Relaxed structures from a DFT study of these cases:
- an O vacancy with added 2 H near the interface of amorphous Al2O3 on β-Ga2O3(-201)
- an O vacancy near the interface of amorphous Al2O3 on β-Ga2O3(-201)

They can include metastable forms and reference structures, such as a clean host or a free molecule. Learned potentials proposed many of the starting structures, and made any amorphous part.

A periodic cell (Al48Ga60H2O161, charge +2), relaxed in r2SCAN:
271
Lattice="10.5862 0 0 0.3246 10.5813 0 0 0 25.3893" pbc="T T T"
Al 0.514 9.894 0.009
Ga 6.017 8.639 0.095
Ga 3.729 6.627 0.221
Ga 9.93 2.227 0.319
Ga 7.878 0.107 0.41
Ga 1.753 4.216 0.363
O 3.429 4.827 0.809
O 5.493 6.915 0.781
O 1.04 2.656 1.027
O 0.461 5.485 1.039
O 7.645 9.039 1.013
O 8.434 6.096 1.137
O 4.805 9.931 1.082
O 9.638 0.444 1.153
O 3.908 1.879 1.239
O 6.227 3.999 1.173
O 6.704 1.403 1.261
O 8.797 3.349 1.345
O 2.646 7.667 1.267
O 10.522 8.468 1.294
O 1.886 10.405 1.295
Ga 6.477 5.853 2.026
Ga 4.364 3.738 2.085
Ga 2.107 1.586 2.204
Ga 1.067 7.162 2.221
Ga 8.724 7.995 2.169
Ga 3.239 9.256 2.154
Ga 5.087 0.77 2.426
Ga 7.291 2.87 2.498
Ga 9.391 4.926 2.455
Ga 10.871 10.091 2.606
O 4.955 5.291 3.14
O 2.782 3.187 3.165
O 9.909 6.698 3.237
O 7.15 7.336 3.153
O 3.334 0.364 3.288
O 5.521 2.505 3.325
O 7.684 4.62 3.34
O 2.083 6.02 3.415
O 4.305 8.176 3.405
O 1.507 8.818 3.398
O 9.289 9.427 3.446
O 0.656 1.06 3.47
O 10.527 3.904 3.533
O 6.48 10.235 3.499
O 8.352 1.744 3.596
Ga 3.79 6.488 3.941
Ga 1.662 4.347 4.039
Ga 6.005 8.517 3.998
Ga 7.818 0.076 4.147
Ga 10.036 2.242 4.138
Ga 3.156 0.545 5.134
Ga 9.721 6.92 5.099
Ga 5.353 2.667 5.174
Ga 7.533 4.796 5.181
Ga 1.345 8.98 5.232
O 4.856 0.987 5.71
O 7.047 3.112 5.736
O 9.234 5.243 5.706
O 0.81 7.307 5.735
O 3.021 9.47 5.76
O 4.197 3.864 5.92
O 1.458 4.505 5.91
O 6.381 5.993 5.917
O 3.632 6.633 5.85
O 8.583 8.092 5.936
O 5.832 8.735 5.881
O 7.658 0.282 5.983
O 2.021 1.727 5.968
O 9.849 2.415 5.981
O 10.766 10.191 6.003
Ga 2.647 3.277 6.932
Ga 10.254 4.175 6.937
Ga 4.817 5.419 6.905
Ga 1.864 6.266 6.929
Ga 7.023 7.522 6.928
Ga 4.062 8.38 6.915
Ga 6.218 10.503 6.942
Ga 0.452 1.161 7.002
Ga 8.085 2.045 6.966
Ga 9.196 9.629 7.006
O 5.236 7.16 7.949
O 9.251 0.828 8.029
O 6.513 1.477 7.994
O 0.874 2.932 7.974
O 8.699 3.599 8.001
O 3.063 5.055 7.952
O 0.322 5.668 8.008
O 2.485 7.819 7.955
O 7.414 9.254 7.971
O 4.676 9.922 7.969
O 3.666 2.234 8.205
O 5.846 4.372 8.188
O 8.042 6.463 8.205
O 10.229 8.55 8.227
O 1.468 0.151 8.302
Ga 3.209 0.539 8.745
Ga 5.355 2.693 8.727
Ga 7.537 4.797 8.759
Ga 9.742 6.87 8.767
Ga 1.334 9.011 8.754
Ga 0.725 3.188 9.775
Ga 2.919 5.212 9.8
Ga 5.095 7.316 9.797
Ga 7.31 9.37 9.825
Ga 8.699 1.158 9.851
O 2.422 3.537 10.395
O 4.598 5.649 10.401
O 6.787 7.711 10.406
O 8.97 9.896 10.384
O 0.102 1.537 10.528
O 3.066 0.699 10.624
O 5.279 2.817 10.607
O 10.136 4.331 10.609
O 7.41 4.886 10.645
O 1.776 6.405 10.63
O 9.586 7.051 10.646
O 3.943 8.509 10.586
O 1.205 9.178 10.632
O 6.113 10.574 10.575
H 10.312 1.923 11.373
Ga 6.445 1.509 11.544
Ga 1.346 0.283 11.645
Ga 3.49 2.453 11.635
Ga 5.621 4.594 11.636
Ga 0.205 5.89 11.648
Ga 2.404 7.943 11.621
Ga 10.003 8.85 11.615
Ga 4.594 10.024 11.621
Ga 8.656 3.89 11.75
Ga 7.809 6.73 11.702
O 1.921 1.868 12.607
O 6.958 3.243 12.553
O 4.077 4.021 12.646
O 8.467 8.26 12.645
O 10.645 10.377 12.629
O 4.731 1.269 12.704
O 9.694 2.582 12.71
O 6.26 6.089 12.674
O 0.624 7.602 12.741
O 2.849 9.671 12.672
O 1.181 4.729 12.781
O 9.019 5.477 12.793
O 5.631 8.963 12.821
O 7.441 0.534 12.871
O 3.413 6.922 12.891
Ga 2.852 5.244 13.296
Ga 9.137 0.946 13.417
Ga 0.791 3.06 13.405
Ga 5.114 7.312 13.438
Ga 7.302 9.415 13.43
H 6.955 3.092 13.52
Al 2.772 9.831 14.442
Al 4.68 1.396 14.524
Al 8.977 5.561 14.638
Al 0.496 7.729 14.551
O 4.417 10.324 14.941
O 1.246 0.33 15.132
O 2.614 5.173 15.109
O 10.634 6.079 15.094
O 2.108 8.32 15.121
O 9.024 1.088 15.24
O 6.221 2.007 15.221
O 0.664 2.978 15.213
O 8.463 3.966 15.234
O 7.926 6.864 15.245
O 3.425 2.446 15.275
O 5.23 7.541 15.263
O 7.197 9.608 15.265
O 9.948 8.86 15.361
O 5.459 4.766 15.519
Al 3.824 4.12 15.841
Al 1.814 1.782 16.017
Al 6.368 6.389 16.063
Al 5.483 9.183 16.113
Al 7.215 0.751 16.181
Al 9.596 2.814 16.225
Al 6.763 3.621 16.241
Al 10.491 10.431 16.166
Al 1.227 5.295 16.352
Al 8.466 8.333 16.389
Al 2.296 8.374 16.927
O 5.604 0.136 17.119
O 0.075 1.448 17.137
O 7.899 2.421 17.171
O 10.53 4.246 17.21
O 7.166 5.264 17.2
O 3.898 9.099 17.229
O 8.68 10.224 17.231
O 1.484 6.831 17.298
O 6.679 7.985 17.28
O 2.914 4.253 17.362
O 1.011 9.528 17.434
O 2.577 1.1 17.546
O 9.335 7.218 17.681
Al 4.031 0.148 17.936
O 5.553 3.397 17.862
Al 1.038 0.482 18.317
Al 8.345 5.867 18.319
Al 4.09 4.04 18.639
Al 0.367 7.393 18.693
Al 7.886 0.284 18.89
Al 7.069 3.217 18.917
Al 10.339 4.063 18.943
O 8.58 4.214 19.103
Al 6.65 8.128 19.093
O 6.747 1.543 19.4
O 10.759 5.719 19.546
O 4.319 5.517 19.572
O 2.161 7.829 19.607
O 4.339 0.357 19.692
O 7.523 6.662 19.675
O 4.958 8.246 19.685
O 7.655 9.404 19.719
O 0.587 2.785 19.797
O 9.281 0.569 19.854
O 3.611 2.885 19.931
O 10.373 8.513 19.943
O 1.268 0.094 19.956
Al 3.653 7.066 20.09
Al 5.206 1.9 20.279
O 6.067 3.683 20.526
Al 2.059 3.003 20.767
Al 4.436 9.589 20.784
Al 0.046 1.182 20.923
Al 1.312 9.023 20.855
Al 9.148 9.482 20.918
Al 5.206 5.201 21.186
Al 0.419 5.766 21.299
Al 8.082 6.413 21.363
O 1.783 4.609 21.594
O 9.337 5.162 21.826
O 4.169 6.718 21.771
O 2.969 9.326 21.779
O 1.66 1.778 21.925
O 8.723 7.939 21.934
O 10.678 10.164 21.932
O 5.469 1.471 21.996
O 6.501 6.144 22.038
O 0.989 7.264 21.997
O 5.609 9.246 22.048
O 9.563 2.142 22.201
O 8.205 10.486 22.281
O 4.421 4.219 22.524
Al 6.547 10.576 22.727
Al 5.55 7.554 22.802
Al 5.677 3.015 22.891
Al 8.971 3.665 22.885
Al 2.808 4.721 23.071
Al 9.316 0.586 23.209
O 7.257 3.637 23.465
Al 3.161 9.356 23.568
Al 1.813 1.683 23.659
Al 1.062 7.302 23.733
Al 8.692 8.207 23.689
O 6.973 7.89 23.971
O 3.122 0.485 24.086
O 2.199 3.379 24.084
O 2.311 6.063 24.161
O 9.944 6.971 24.228
O 4.335 8.101 24.162
O 0.301 0.986 24.33
O 1.586 8.891 24.265
O 9.826 4.076 24.397
O 9.465 9.669 24.386
O 5.341 2.376 24.489
O 6.25 10.447 24.477
O 8.312 1.613 24.647
Al 4.537 0.901 25.172
Al 6.918 2.835 25.22
Al 9.639 5.597 25.286

A periodic cell (Al48Ga60H2O161, charge +1, net moment 1 μB), relaxed in r2SCAN:
271
Lattice="10.5862 0 0 0.3246 10.5813 0 0 0 25.3893" pbc="T T T"
Al 0.462 9.932 0.023
Ga 5.971 8.675 0.12
Ga 3.678 6.653 0.206
Ga 9.882 2.253 0.34
Ga 7.83 0.136 0.414
Ga 1.69 4.232 0.436
O 3.379 4.852 0.818
O 5.446 6.937 0.782
O 7.6 9.074 1.045
O 0.985 2.67 1.088
O 0.398 5.512 1.071
O 4.767 9.946 1.1
O 9.591 0.465 1.18
O 3.885 1.906 1.232
O 6.213 4.01 1.152
O 8.386 6.119 1.158
O 6.656 1.421 1.268
O 2.609 7.685 1.277
O 10.484 8.488 1.31
O 1.85 10.423 1.307
O 8.823 3.371 1.42
Ga 6.458 5.871 2.001
Ga 4.342 3.754 2.073
Ga 3.213 9.269 2.149
Ga 2.084 1.594 2.218
Ga 1.038 7.176 2.233
Ga 8.694 8.015 2.178
Ga 5.076 0.781 2.405
Ga 7.275 2.885 2.472
Ga 9.381 4.938 2.474
Ga 10.842 10.102 2.623
O 4.945 5.298 3.122
O 7.129 7.34 3.147
O 2.772 3.199 3.165
O 3.325 0.379 3.289
O 5.511 2.515 3.329
O 9.89 6.707 3.258
O 7.67 4.612 3.367
O 2.068 6.03 3.426
O 4.283 8.188 3.41
O 1.488 8.824 3.402
O 0.64 1.062 3.488
O 9.261 9.439 3.469
O 6.449 10.256 3.533
O 8.318 1.77 3.632
O 10.521 3.932 3.579
Ga 3.785 6.49 3.93
Ga 5.992 8.517 3.976
Ga 10.023 2.258 4.123
Ga 1.666 4.353 4.056
Ga 7.797 0.096 4.157
Ga 3.184 0.522 5.135
Ga 9.741 6.88 5.124
Ga 5.365 2.651 5.17
Ga 7.558 4.747 5.205
Ga 1.367 8.955 5.235
O 4.879 0.974 5.75
O 7.044 3.072 5.824
O 9.25 5.209 5.758
O 0.829 7.287 5.757
O 3.05 9.442 5.76
O 4.22 3.842 5.936
O 1.483 4.495 5.931
O 6.412 5.958 5.929
O 3.657 6.615 5.852
O 5.863 8.693 5.877
O 7.648 0.289 6.024
O 2.058 1.718 5.955
O 9.884 2.385 5.987
O 8.6 8.061 5.961
O 10.778 10.168 5.99
Ga 8.187 2.027 6.947
Ga 2.658 3.265 6.943
Ga 4.841 5.403 6.899
Ga 1.892 6.236 6.946
Ga 4.073 8.34 6.931
Ga 6.218 10.376 6.859
Ga 0.524 1.125 6.974
Ga 10.299 4.15 6.987
Ga 7.057 7.463 6.951
Ga 9.236 9.575 7
O 9.292 0.771 8.009
O 0.908 2.899 7.995
O 8.738 3.536 8.04
O 3.114 5.024 7.975
O 0.362 5.647 8.033
O 5.288 7.136 7.956
O 2.532 7.765 7.972
O 7.455 9.265 8.008
O 4.723 9.887 7.971
O 1.536 0.066 8.231
O 6.478 1.477 8.154
O 3.677 2.206 8.205
O 5.897 4.372 8.2
O 8.087 6.431 8.24
O 10.269 8.524 8.244
Ga 3.242 0.498 8.751
Ga 5.259 2.807 8.822
Ga 7.599 4.758 8.798
Ga 9.792 6.842 8.807
Ga 1.39 8.952 8.779
H 6.598 0.956 8.972
Ga 0.789 3.07 9.85
Ga 2.972 5.186 9.833
Ga 5.173 7.257 9.812
Ga 9.248 0.895 9.864
Ga 7.396 9.321 9.883
O 0.333 1.371 10.415
H 8.163 1.942 10.447
O 2.502 3.494 10.404
O 4.68 5.588 10.42
O 6.865 7.667 10.435
O 9.081 9.801 10.429
O 5.932 0.052 10.583
O 3.158 0.662 10.627
O 4.024 8.455 10.598
O 1.275 9.105 10.646
O 5.361 2.781 10.681
O 10.22 4.26 10.668
O 7.493 4.822 10.685
O 1.841 6.376 10.655
O 9.666 6.993 10.686
Ga 1.372 0.282 11.632
Ga 4.645 9.979 11.599
Ga 3.497 2.441 11.679
Ga 5.702 4.56 11.697
Ga 0.313 5.811 11.688
Ga 7.903 6.683 11.731
Ga 2.483 7.893 11.666
Ga 10.119 8.744 11.686
Ga 6.356 1.525 11.817
Ga 8.728 3.849 11.828
O 1.984 1.817 12.648
O 10.731 10.297 12.645
O 4.71 1.179 12.749
O 6.995 3.245 12.718
O 4.154 3.962 12.672
O 6.35 6.067 12.708
O 8.546 8.206 12.682
O 2.897 9.62 12.668
O 7.561 0.465 12.784
O 9.719 2.572 12.774
O 9.127 5.463 12.82
O 0.702 7.543 12.799
O 5.713 8.933 12.802
O 1.319 4.694 12.854
O 3.491 6.855 12.937
Ga 9.249 0.904 13.372
Ga 0.826 3.019 13.393
Ga 7.384 9.378 13.434
Ga 2.99 5.167 13.472
Ga 5.183 7.294 13.464
Al 2.789 9.739 14.444
Al 4.655 1.207 14.571
Al 6.904 3.38 14.56
Al 0.571 7.659 14.621
Al 9.15 5.527 14.655
O 4.45 10.142 14.935
O 6.301 1.755 14.968
O 8.566 3.888 15.046
O 1.296 0.262 15.142
O 0.205 5.989 15.128
O 9.085 0.993 15.189
O 0.725 2.923 15.211
O 5.683 4.535 15.202
O 2.172 8.246 15.171
O 2.894 5.063 15.275
O 8.013 6.703 15.329
O 5.343 7.389 15.307
O 7.265 9.52 15.259
O 3.518 2.321 15.368
O 9.985 8.771 15.407
Al 6.434 6.085 15.931
Al 1.844 1.728 16.024
Al 7.297 0.695 16.134
Al 4.065 3.906 16.113
Al 9.643 2.751 16.22
Al 5.556 9.066 16.177
Al 10.505 10.368 16.184
Al 1.37 5.173 16.465
Al 8.461 8.312 16.451
O 5.623 0.161 17.038
O 7.955 2.301 17.019
Al 2.341 8.326 16.988
O 0.107 1.395 17.124
O 10.479 4.189 17.184
O 8.713 10.225 17.247
O 1.504 6.795 17.349
O 6.745 8.103 17.343
O 3.952 9.062 17.263
O 2.648 4.175 17.435
O 6.937 5.257 17.395
O 1.039 9.481 17.453
O 2.599 1.048 17.554
O 5.096 3.522 17.663
O 9.311 7.196 17.709
Al 4.086 0.154 17.927
Al 6.975 3.409 18.095
Al 1.07 0.446 18.303
Al 8.219 5.939 18.375
Al 3.81 4.112 18.732
Al 0.33 7.415 18.706
Al 7.792 0.516 18.852
Al 10.222 4.096 18.923
O 8.467 4.244 18.982
Al 6.62 8.259 19.127
O 6.631 1.902 19.154
O 10.701 5.739 19.558
O 2.101 7.903 19.616
O 4.375 0.437 19.669
O 4.173 5.559 19.66
O 7.481 6.797 19.727
O 4.917 8.333 19.714
O 7.543 9.618 19.721
O 0.473 2.859 19.85
O 9.153 0.679 19.895
O 10.299 8.58 19.927
O 1.173 0.164 19.965
O 3.49 2.926 19.999
Al 3.603 7.17 20.122
Al 5.221 2.058 20.278
Al 1.944 3.057 20.822
Al 4.413 9.707 20.802
Al 10.534 1.264 20.915
Al 1.232 9.095 20.858
Al 9.061 9.589 20.884
O 5.819 3.711 20.957
Al 5.032 5.29 21.338
Al 0.328 5.81 21.309
Al 7.987 6.484 21.403
O 1.667 4.648 21.667
O 9.243 5.227 21.838
O 4.086 6.85 21.804
O 2.915 9.414 21.77
O 8.647 8.021 21.932
O 10.603 10.228 21.929
O 5.404 1.465 21.973
O 1.572 1.813 21.957
O 0.908 7.316 21.998
O 6.407 6.229 22.079
O 5.547 9.306 22.085
O 9.499 2.2 22.237
O 8.147 10.542 22.318
Al 6.163 0.058 22.748
Al 5.611 3.125 22.759
O 4.291 4.393 22.758
Al 5.483 7.632 22.829
Al 8.894 3.725 22.897
Al 9.26 0.639 23.219
Al 2.652 4.748 23.169
O 7.195 3.695 23.485
Al 3.102 9.4 23.56
Al 1.739 1.709 23.681
Al 0.98 7.36 23.733
Al 8.627 8.277 23.682
O 6.918 7.951 23.996
O 3.056 0.521 24.101
O 2.063 3.396 24.151
O 2.193 6.12 24.212
O 9.867 7.028 24.241
O 4.267 8.149 24.189
O 1.524 8.943 24.262
O 0.237 1.018 24.361
O 5.274 2.409 24.405
O 9.754 4.128 24.413
O 9.409 9.718 24.407
O 6.204 10.49 24.503
O 8.259 1.664 24.677
Al 4.491 0.964 25.138
Al 6.823 2.874 25.138
Al 9.584 5.644 25.295

A periodic cell (Al48Ga60H2O161, charge +4), relaxed in r2SCAN:
271
Lattice="10.5862 0 0 0.3246 10.5813 0 0 0 25.3893" pbc="T T T"
Al 0.468 9.927 0.026
Ga 5.981 8.674 0.127
Ga 3.694 6.649 0.198
Ga 9.892 2.254 0.342
Ga 7.836 0.136 0.418
Ga 1.702 4.231 0.423
O 3.383 4.854 0.835
O 5.453 6.942 0.807
O 0.993 2.679 1.101
O 6.221 4.011 1.142
O 0.408 5.511 1.08
O 7.602 9.079 1.064
O 4.771 9.939 1.108
O 9.595 0.467 1.193
O 3.887 1.904 1.231
O 8.401 6.132 1.162
O 6.655 1.421 1.266
O 2.631 7.67 1.287
O 10.493 8.486 1.317
O 1.855 10.423 1.318
O 8.844 3.376 1.431
Ga 6.477 5.873 1.999
Ga 4.352 3.748 2.064
Ga 3.225 9.264 2.133
Ga 2.087 1.592 2.214
Ga 1.05 7.164 2.205
Ga 8.705 8.017 2.174
Ga 5.08 0.783 2.387
Ga 7.274 2.898 2.445
Ga 9.398 4.942 2.457
Ga 10.852 10.105 2.624
O 4.966 5.285 3.133
O 2.79 3.185 3.186
O 7.146 7.341 3.174
O 3.326 0.372 3.292
O 5.515 2.518 3.322
O 7.68 4.632 3.348
O 9.913 6.709 3.26
O 1.51 8.814 3.388
O 0.64 1.07 3.506
O 2.066 6.042 3.462
O 4.277 8.199 3.453
O 9.272 9.436 3.48
O 6.436 10.265 3.533
O 8.304 1.787 3.607
O 10.518 3.953 3.601
Ga 3.803 6.479 3.901
Ga 1.674 4.345 4.031
Ga 6 8.527 3.967
Ga 7.792 0.111 4.098
Ga 9.999 2.272 4.083
Ga 3.217 0.501 5.12
Ga 9.785 6.868 5.1
Ga 5.392 2.651 5.154
Ga 7.566 4.765 5.172
Ga 1.434 8.912 5.196
O 4.885 0.982 5.753
O 7.062 3.104 5.796
O 9.252 5.228 5.766
O 3.69 6.591 5.849
O 0.842 7.298 5.827
O 3.058 9.454 5.838
O 1.494 4.471 5.93
O 5.887 8.718 5.892
O 10.841 10.127 5.928
O 7.691 0.284 5.968
O 2.094 1.676 5.994
O 9.854 2.396 5.967
O 4.241 3.82 5.962
O 6.441 5.955 5.966
O 8.657 8.033 5.978
Ga 0.492 1.133 6.829
Ga 9.245 9.61 6.835
Ga 10.288 4.148 6.938
Ga 4.877 5.367 6.915
Ga 1.942 6.171 6.886
Ga 7.078 7.485 6.936
Ga 4.175 8.321 6.867
Ga 6.259 10.495 6.925
Ga 8.107 2.037 7.014
Ga 2.695 3.237 6.952
O 9.389 0.713 7.925
O 0.898 2.887 7.957
O 3.114 4.999 7.977
O 5.314 7.129 7.966
O 2.654 7.662 7.978
O 7.485 9.261 7.951
O 4.719 9.882 8.026
O 6.579 1.427 8.056
O 8.759 3.551 8.066
O 0.372 5.67 8.052
O 3.679 2.185 8.246
O 5.891 4.336 8.238
O 8.107 6.482 8.251
O 1.403 0.059 8.367
O 10.295 8.68 8.374
Ga 5.385 2.643 8.734
Ga 7.593 4.795 8.749
Ga 3.206 0.496 8.756
Ga 9.803 6.897 8.787
Ga 1.565 8.794 8.755
Ga 10.074 0.009 9.449
Ga 0.687 3.215 9.729
Ga 7.191 9.492 9.728
Ga 2.956 5.215 9.817
Ga 5.123 7.293 9.805
O 2.375 3.559 10.392
O 4.63 5.643 10.45
O 6.792 7.821 10.403
O 0.135 1.503 10.476
O 1.03 9.345 10.538
O 8.899 9.999 10.488
O 5.808 0.084 10.648
O 3.047 0.647 10.644
O 5.23 2.775 10.613
O 7.481 4.978 10.63
O 1.808 6.458 10.649
O 3.913 8.471 10.613
O 10.146 4.313 10.661
O 9.669 7.085 10.684
H 10.197 1.836 11.275
H 8.581 10.522 11.292
Ga 3.444 2.481 11.584
Ga 7.827 6.75 11.627
Ga 4.603 9.984 11.633
Ga 5.694 4.547 11.667
Ga 0.276 5.823 11.681
Ga 1.412 0.265 11.761
Ga 6.229 1.588 11.833
Ga 8.638 3.946 11.847
Ga 2.529 7.81 11.798
Ga 10.118 8.688 11.819
O 7.014 3.197 12.448
O 7.583 0.436 12.631
O 1.942 1.859 12.62
O 9.733 2.528 12.608
O 4.128 3.95 12.636
O 10.653 10.352 12.62
O 4.62 1.171 12.742
O 6.344 6.08 12.668
O 8.495 8.232 12.671
O 2.827 9.568 12.711
O 1.301 4.726 12.838
O 9.13 5.528 12.789
O 0.739 7.589 12.838
O 5.661 8.919 12.825
O 3.508 6.809 13.012
Ga 9.185 0.955 13.432
Ga 0.797 3.062 13.381
Ga 7.322 9.394 13.441
Ga 2.989 5.113 13.502
Ga 5.208 7.258 13.508
Al 2.766 9.733 14.522
Al 4.602 1.241 14.558
Al 9.121 5.58 14.621
Al 0.574 7.679 14.716
O 6.274 1.714 14.902
O 4.424 10.164 14.934
O 8.647 3.913 14.976
O 1.261 0.294 15.122
O 10.762 6.008 15.122
O 9.032 1.046 15.213
O 0.708 2.93 15.181
Al 6.982 3.313 15.279
O 5.68 4.545 15.345
O 2.861 5.056 15.293
O 7.971 6.717 15.34
O 5.304 7.401 15.337
O 2.159 8.259 15.254
O 7.24 9.527 15.26
O 3.494 2.35 15.386
O 9.943 8.799 15.43
Al 1.829 1.738 16.022
Al 6.402 6.157 16.05
Al 7.174 0.652 16.16
Al 9.69 2.826 16.192
Al 4.03 3.927 16.179
Al 5.49 9.076 16.202
Al 10.438 10.404 16.237
Al 8.433 8.258 16.445
Al 1.358 5.205 16.494
O 7.719 2.537 16.805
O 5.566 0.169 17.031
O 10.626 1.453 17.127
Al 2.297 8.362 17.11
O 10.48 4.208 17.19
O 6.715 8.081 17.339
O 3.918 9.095 17.285
O 8.656 10.339 17.276
O 1.437 6.819 17.351
O 2.639 4.214 17.469
O 6.951 5.268 17.46
O 0.99 9.555 17.464
O 2.548 1.082 17.563
O 5.076 3.513 17.73
O 9.286 7.198 17.718
Al 4.036 0.181 17.949
Al 6.928 3.448 18.223
Al 1.009 0.518 18.344
Al 8.264 5.909 18.434
Al 0.297 7.393 18.737
Al 3.786 4.116 18.786
Al 7.786 0.45 18.942
Al 10.242 4.062 18.942
O 8.485 4.188 18.996
O 6.669 1.864 19.137
Al 6.613 8.214 19.154
O 10.667 5.722 19.566
O 2.112 7.92 19.55
O 4.382 0.438 19.672
O 4.164 5.573 19.668
O 4.914 8.327 19.718
O 0.502 2.814 19.829
O 7.492 6.765 19.756
O 7.549 9.559 19.756
O 9.182 0.649 19.907
O 10.302 8.561 19.946
O 1.188 0.152 19.982
O 3.486 2.907 20.02
Al 3.591 7.178 20.144
Al 5.224 2.045 20.272
Al 1.946 3.03 20.845
Al 4.424 9.704 20.811
O 5.835 3.713 20.894
Al 1.243 9.09 20.863
Al 9.078 9.546 20.937
Al 10.548 1.234 20.956
Al 5.037 5.29 21.332
Al 0.323 5.792 21.328
Al 7.989 6.465 21.444
O 1.66 4.628 21.665
O 4.085 6.843 21.817
O 2.923 9.388 21.764
O 9.247 5.207 21.851
O 5.434 1.46 21.958
O 1.565 1.789 21.973
O 0.937 7.301 21.983
O 8.663 7.996 21.96
O 10.614 10.2 21.951
O 6.403 6.216 22.096
O 5.551 9.299 22.096
O 9.506 2.181 22.242
O 8.158 10.525 22.325
Al 5.622 3.115 22.743
O 4.295 4.362 22.72
Al 6.173 0.049 22.756
Al 5.486 7.623 22.844
Al 8.905 3.705 22.907
Al 9.261 0.63 23.238
Al 2.664 4.736 23.16
O 7.2 3.685 23.468
Al 3.109 9.387 23.562
Al 1.746 1.697 23.696
Al 0.998 7.352 23.725
Al 8.634 8.265 23.709
O 6.924 7.942 24.01
O 3.063 0.508 24.1
O 2.08 3.386 24.151
O 2.204 6.104 24.214
O 9.888 7.02 24.241
O 4.272 8.135 24.202
O 1.532 8.932 24.267
O 0.241 1.013 24.375
O 5.273 2.406 24.391
O 9.764 4.116 24.424
O 9.41 9.714 24.426
O 6.211 10.486 24.511
O 8.264 1.665 24.682
Al 4.495 0.964 25.128
Al 6.821 2.869 25.119
Al 9.595 5.64 25.292
